Simulation summary

Ru(dmbd)(CO)3 adsorbed on Ru(10-15), dmbd: 2,3-dimethylbutadiene; rev-vdW-DF2; ΔZPE_ads -0.05 eV; net Bader charge of the adsorbate -1.55 e; Δφ on adsorption at 1.69 nm² per adsorbate -0.49 eV; highest-frequency harmonic mode of the adsorbate 3122 1/cm
substitutional S on the Si sublattice at the (211) twin boundary in C11b MoSi2, areal solute density 1/0.85 nm⁻²; DFT (r2SCAN) (remark: not checked against measurements); Δ(2γ_int) per solute atom in the Rice-Wang model, solute at its most stable site on either fracture surface (negative = embrittling) -1.71 eV; change in work of separation per unit area (solute at its most stable site on either fracture surface) -0.32 J/m²; segregation energy at the free surface for the solute in its preferred site on either fracture surface, zero at a substitutional site in bulk MoSi2 (negative = segregates) -2.91 eV
O adsorbed on Ge(111):H, one H per top Ge atom, adsorbate loading of 0.80 per nm²; RPBE-D3//r2SCAN+rVV10 (remark: not checked against measurements; at best metastable, as a reacted form is lower in r2SCAN+rVV10; a bond of the surface opens); adsorption energy, negative when adsorption is favourable -4.24 eV; adsorption energy with respect to 1/2 O2(g) -1.35 eV
gaseous WCl3(NH2)⁻, quartet, anion of: amidotrichlorotungsten; ωB97X-D3(BJ); maximum Hirshfeld spin population on a single Cl atom 0.14; Hirshfeld spin density on the amido ligand 0.07
Si(111) with one H on each top Si atom, etch step (*Si)2SiF2 + HF(g) + H2O(g) → (*Si)SiF3 + *SiH + H2O(g) (HF breaking the Si-Si back bond, with H2O as the proton's relay; once the site has reacted with 1 HF), periodic surface cell, 1.15 nm² in area; r2SCAN+rVV10; lower bound on the imaginary-mode wavenumber of the transition state 1002 1/cm
H/Ge(001)-(2×1), reaction C (second layer) + Ge (top layer) → C (top layer) + Ge (second layer) (direct exchange between the top two layers; the two bonded atoms swap places directly, with no adatom or vacancy to help), slab model with a 2.56 nm² lateral cell; HSE06-D3(BJ)//r2SCAN+rVV10 (remark: not checked against measurements); E_rxn -0.96 eV
rhombohedral TiZrPb2O6 [R3m, No. 160], zinc substituting for lead (ZnPb), Wyckoff 3a site, 9-fold coordinated by O, mean neighbour distance 2.77 Å; r2SCAN with HSE06 band edges (remark: may be too deep; the carriers may be the host's own; a charge may not be stable; such peaks were too low in GaN); Eem (radiative h⁺ capture, initial charge -2) 1.73 eV
Ta(110) (clean surface), ordered monolayer of the thiol C10H5F17S (R-SH → RS* + ½ H2, R = 1H,1H,2H,2H-perfluorodecyl), molecules packed at 3.72 per nm², 2 to a cell; r2SCAN+rVV10 on rev-vdW-DF2 geometries (remark: not checked against measurements); reaction energy per molecule relative to the uncoated surface and gas-phase molecules (negative = favorable) -3.95 eV; work function Φ of the uncoated substrate 5.01 eV
a free-standing (011) film of 8 cation layers cut from polar orthorhombic (Pca21) ZrO2, polar axis c, with 2 × (O replaced by 2 F) on each face per 38 Å² cell; r2SCAN+rVV10 (remark: the same calculation in HSE06 missed its lab check; it may have no barrier to the lower form; only metastable; the k-mesh can miss a band edge); bulk-based ionization potential (IP) of the positive polar face 8.80 eV; ionisation energy I from bulk Ev at the surface with negative bound charge 10.26 eV
amorphous In-Ga oxide (In:Ga = 1:2), H atom (neighbours Ga at 1.94 Å (which has 4 O), Ga at 2.15 Å (4 O); nearest O at 2.29 and 2.37 Å; H at 0.910 Å) at an O vacancy holding two H (charge +1; as H2; the missing O was bonded to 4 Ga; nearest metals Ga at 1.9 Å, Ga at 2.2 Å, Ga at 2.3 Å, Ga at 2.3 Å and Ga at 3.3 Å); HSE06 on r2SCAN geometries (remark: not checked against measurements; a learned potential made the glass; this form is never the stable one in HSE06); isotropic ¹H HFCC 314 MHz; principal ¹H hyperfine coupling constant of least magnitude 307 MHz; ¹H hyperfine coupling tensor principal component (intermediate in magnitude) 309 MHz; A_max(¹H) (hyperfine principal value of largest magnitude) 327 MHz
SiHF3(a) → SiHF2(a) + F(a) on the Rh(111) facet; r2SCAN+rVV10//rev-vdW-DF2 (remark: the same calculation in rev-vdW-DF2 missed its lab check; it probably has a faster way to split; DFT didn't follow the whole path; the slab's lower magnetic state isn't used); activation energy (Ea) relative to the adsorbed reactant state 0.76 eV; ETS relative to the gas-phase reactant 0.42 eV
gaseous Re(OH)3⁺, quartet, cation of: trihydroxorhenium; PBE0-D3(BJ)//ωB97X-D3(BJ) (remark: a ground state's spin is unsure); ΔEel(quartet → doublet) 0.29 eV
baddeleyite-type HfO2, niobium substituting for hafnium next to the oxygen vacancy (NbHf–VO), O site surrounded by 3 Hf atoms averaging 2.08 Å away, m_tot(q = -2) = 1 μB, m_tot(q = -3) = 2 μB, q = -2 not in its ground-state configuration; hybrid DFT (HSE06) (remark: a lower electronic state was found; the spin is unsure; such energies were too low in their lab check); vertical optical transition energy for electron ionization at q = -3 1.18 eV
the reactant complex of the gas-phase reaction Hf(CH3O)3Cp + SiF(OH)(OSiH3)2 → Hf(OSiF(OSiH3)2)(CH3O)3 + CpH, singlet; second reactant: a molecular model of a silanol beside a fluoride; surface modeled: silica; PBE0-D3(BJ)//ωB97X-D3(BJ) (remark: not checked against measurements); enthalpy at 298 K with respect to the infinitely separated reactants -63.2 kJ mol⁻¹
beta-Ga2O3, nitrogen substituting for oxygen next to silicon substituting for gallium (NO–SiGa), charge 0, on the O site with 4 Ga at 1.87 to 2.07 Å and the Ga site with 4 O at 1.84 to 1.87 Å, atom: Si with 3 O at 1.67 Å and 1 N at 1.70 Å, part of the defect; PBEsol ΔSCF on r2SCAN geometries (remark: such values missed their lab check; the frozen core may make Si's shifts 10 to 20% too large); Si 2p binding energy minus that of silicon substituting for gallium in charge state +1 -0.81 eV
amorphous HfO2 on amorphous Al2O3, O atom (bonded to 1 Al at 1.70 Å and 1 Hf at 1.90 Å with an angle of 148°; 5.2 Å from the defect's centre; 0.6 Å into the amorphous Al2O3 from the interface) at interstitial H (charge -1; 0.1 Å into the amorphous HfO2 from the interface) in a stack; HSE06 ΔSCF (remark: atoms' shifts narrowly missed their lab check; one small model of the interface; includes a wider rearrangement of the stack); O 1s CLS vs. the same atom with the defect absent -0.88 eV
4H-SiC, silicon vacancy (VSi), 4H polytype, charge -1, spin 3/2, on the hexagonal site of Si, about C3v symmetry, nucleus: C with 4 Si at 1.88 to 1.91 Å, 2.96 Å from the atom with the most spin, mean of 6 alike; hybrid DFT (HSE06); isotropic HFCC for ¹³C 4.27 MHz; ¹³C anisotropic hyperfine parameter b (A∥ = a + 2b) 1.36 MHz; site spin magnetisation (Voronoi-cell integration) 0.035 electrons; Ns↑ − Ns↓ in the atom's PAW sphere 0.002 electrons; p-orbital spin population in the atom's PAW sphere 0.020 electrons
bond scission of adsorbed CH2CNC that gives CH2C* and CN* on the Al-terminated (100) surface of RuAl; r2SCAN+rVV10//rev-vdW-DF2 (remark: the same calculation in rev-vdW-DF2 missed its lab check); activation energy (Ea) relative to the adsorbed reactant state 1.14 eV
reaction in water of the OH⁻ anion with the silicon nitride model compound Si(NH2)2F-NHSiH3 to break the Si–N bond, 4 extra explicit H2O, [etchant] = 1 M, associative pathway; ωB97M-V/SMD//B3LYP-D4 (remark: this method missed its lab check; ωB97M-V's Si-N barriers are far below those from measured etch rates); Δ‡G at 25 °C (greatest increase from the reactants or any preceding local minimum) 52.6 kJ mol⁻¹; log10 of the Eyring rate constant per bond (s⁻¹) at 25 °C and 1 M etchant 3.6; log_10 of the per-bond second-order Eyring rate constant (M⁻¹ s⁻¹) at 25 °C in the dilute limit 3.6
β-Si3N4(0001) surface with 6.0 NH2 and 6.0 NH groups per nm², Cl atom (bonded to Si; Cl-Si 2.04 Å; one of 4 alike) of intact adsorbed Si2Cl6, coverage = 0.67/nm2; r2SCAN on r2SCAN+rVV10 geometries; Q_Bader of Cl (ground state) -0.73 e; net Bader charge of the core-ionized chlorine atom, core-hole charge included 0.03 e; core-hole-induced increase in the adsorbate's Bader electron count (overestimates CT) 0.10; full span of initial-state Cl 2p3/2 XPS shifts within the set of like atoms (highest − lowest) 0.39 eV
C in place of one Si atom 4.2 Å below the Si-terminated TaSi2(10-12) surface; rev-vdW-DF2 (remark: this method missed its lab check on pure metals); C-on-Si formation energy E_form (chemical potentials: gas-phase CH4 − 2 H2 for C, elemental solid for Si) 4.09 eV
acid dissociation [CeO(H2O)6]²⁺ ⇌ [Ce(OH)3(H2O)4]⁺ + H⁺ in water; PBE0-D3(BJ)/SMD//B3LYP-D4 with no outer waters and a literature proton hydration energy (remark: the same calculation in ωB97M-V/SMD missed its lab check; the method's mean absolute error on like measurements is 4.1 log units); −log₁₀ Ka (T = 25 °C) 7.6
gaseous GaMe2(SMe), name: (methanethiolato)dimethylgallium; ωB97M-V without VV10//ωB97X-D3(BJ); dipole moment μ 1.80 D
bare (110) face of tungsten, reaction W-[C2H6Si]* + HfCl4 → W-HfCl3* + [C2H6Si]Cl* at a full inhibitor layer of dichlorodimethylsilane (bound by SiMe2Cl2 → SiC2H6* + 2 Cl*; 2.0 per nm²), 1.48 nm² of surface per supercell; r2SCAN+rVV10 (remark: not checked against measurements); final-state energy with products adsorbed, relative to reactants at infinite separation 0.75 eV